Simulation summary

According to LDA, Al3CrO6 (space group R3) has a largest atomic spin magnetic moment of 2.991 μ_B.
According to HSE06, HfNbO8TiV (space group Pmmm) has a largest atomic spin magnetic moment of 1.429 μ_B.
According to PBEsol, a (001)-oriented slab of GeMgMn (approx. thickness 13 Å, Cd instead of the outermost Mg) has a largest atomic spin magnetic moment of 2.090 μ_B.
According to PBE+D3(BJ), a neutral aluminum-site vacancy (V(Al)) (site 2 of 4) in ordered In0.2Al0.8Sb (space group Cm) (supercell size: 30 atoms) has a largest atomic spin magnetic moment of 0.247 μ_B.
At the PBEsol+U level, Mn2O6SnTi (space group R3) shows a largest atomic spin magnetic moment of 4.636 μ_B.
At the rSCAN level, cobalt metastannate (CoSnO3) (space group R32) shows a largest atomic spin magnetic moment of 2.676 μ_B.
According to PBE+D3(BJ)+U, EuZn2P2 (space group P-3m1) has a largest atomic spin magnetic moment of 6.704 μ_B.
At the LDA level, a neutral cadmium-site vacancy (V(Cd)) in stannite CCdTS (supercell size: 32 atoms) shows a largest atomic spin magnetic moment of 0.000 μ_B.